Calculated properties

unsupported 8-cation-layer HfO2 (110) slab cleaved from the monoclinic P21/c phase, pristine surfaces, ε_biaxial = -3%
functional: r2SCAN+rVV10
remark: this method missed its lab check
surface relaxation of the metal-layer spacing d_1,2 compared with the bulk crystal (first layer outermost, mean of both surfaces): -15.1 %
surface relaxation of the metal-layer spacing d_2,3 compared with the bulk crystal (first layer outermost, mean of both surfaces): 7.2 %
surface relaxation of the metal-layer spacing d_3,4 compared with the bulk crystal (first layer outermost, mean of both surfaces): -4.8 %
surface relaxation of the metal-layer spacing d_4,5 compared with the bulk crystal (first layer outermost, mean of both surfaces): 2.7 %

unsupported 5-cation-layer ZrO2 (111) slab cleaved from the monoclinic P21/c phase, clean surface
functional: r2SCAN+rVV10
remark: this method missed its lab check
surface relaxation of the metal-layer spacing d_1,2 compared with the bulk crystal (first layer outermost, mean of both surfaces): -0.2 %
surface relaxation of the metal-layer spacing d_2,3 compared with the bulk crystal (first layer outermost, mean of both surfaces): 0.3 %

freestanding (011)-oriented Hf0.5Zr0.5O2 thin film 8 cation layers thick, cut from the ferroelectric orthorhombic Pca2_1 phase, polar axis c, Hf and Zr in alternate planes, with 2 × (F⁻ added on the positive face and O replaced by F on the negative face) per 37 Å² cell, faces named by its polarization as cut
functional: r2SCAN+rVV10
remark: not checked against measurements; the film left that phase as it relaxed, and what it became depends on the search
relative change in interlayer spacing from the bulk value for cation layers 1 and 2 (layer 1 at the positive face of the polarisation): -14.6 %
relative change in interlayer spacing from the bulk value for cation layers 2 and 3 (layer 1 at the positive face of the polarisation): 3.4 %
relative change in interlayer spacing from the bulk value for cation layers 3 and 4 (layer 1 at the positive face of the polarisation): -4.1 %
relative change in interlayer spacing from the bulk value for cation layers 4 and 5 (layer 1 at the positive face of the polarisation): -4.6 %
relative change in interlayer spacing from the bulk value for cation layers 5 and 6 (layer 1 at the positive face of the polarisation): -4.2 %
relative change in interlayer spacing from the bulk value for cation layers 6 and 7 (layer 1 at the positive face of the polarisation): 3.3 %

unsupported (0001) slab of corundum-type α-Al2O3 (space group R-3c) containing 8 cation layers, indices in the a, b, c = 4.8, 4.8, 13.0 Å setting, adsorbate-free
functional: r2SCAN+rVV10
remark: this method missed its lab check
surface relaxation of the metal-layer spacing d_1,2 compared with the bulk crystal (first layer outermost, mean of both surfaces): -20.5 %
surface relaxation of the metal-layer spacing d_2,3 compared with the bulk crystal (first layer outermost, mean of both surfaces): 3.2 %
surface relaxation of the metal-layer spacing d_3,4 compared with the bulk crystal (first layer outermost, mean of both surfaces): 0.7 %
surface relaxation of the metal-layer spacing d_4,5 compared with the bulk crystal (first layer outermost, mean of both surfaces): -0.4 %

free-standing (100) film of 3 cation layers cut from body-centred tetragonal (P42/mnm) GaN, indices in the a, b, c = 5.5, 5.5, 3.2 Å setting, adsorbate-free
functional: r2SCAN+rVV10
remark: this method missed its lab check
surface relaxation of the metal-layer spacing d_1,2 compared with the bulk crystal (first layer outermost, mean of both surfaces): -5.3 %

I41/amd TiO2 (anatase) as a freestanding (101) slab 4 cation layers thick, 2 adsorbed HF per face in a 2×1 cell (39 Å²)
functional: r2SCAN+rVV10
remark: not checked against measurements
surface relaxation of the metal-layer spacing d_1,2 compared with the bulk crystal (first layer outermost, mean of both surfaces): 0.5 %
surface relaxation of the metal-layer spacing d_2,3 compared with the bulk crystal (first layer outermost, mean of both surfaces): 0.5 %